Calculations on trigonal Se ((0001)-plane biaxial strain: +0.8%) with PET-MAD-S 1.6+D3(BJ) (machine-learned potential) (remark: doubtful: it relaxed to a cell whose proportions differ from the given one's by over 8%) yield a lowest optical phonon at the zone centre (negative if imaginary) of 91.56 cm⁻¹.
With revPBE+D3(BJ), we obtain for anatase-type SnO2 ((001)-plane biaxial strain: +1.2%) a lowest optical phonon at the zone centre (negative if imaginary) of 140.0 cm⁻¹, a mean electronic relative permittivity of 4.272 and a long-wavelength refractive index (mean over directions) of 2.067. As measured, unstrained SnO2 (P42/mnm) has a refractive index of 2 (mean index). As measured, unstrained SnO2 (rutile, P42/mnm) has an electronic permittivity of 4.
Calculations on Pd3Co3FeMn (P4mm, No. 99) with PET-OMat-S (machine-learned potential) yield a lowest optical phonon at the zone centre (negative if imaginary) of 110.2 cm⁻¹.
Calculations on TiTaC2 (P4/mmm) (on the lattice of VTaC2) with MACE-MPA-0 (machine-learned potential) yield a lowest optical phonon at the zone centre (negative if imaginary) of 209.2 cm⁻¹.